Calculated properties

With r²SCAN+rVV10, we obtain for the (110) surface of β-SeO2 (Pmc21) a surface energy of 0.37 J/m².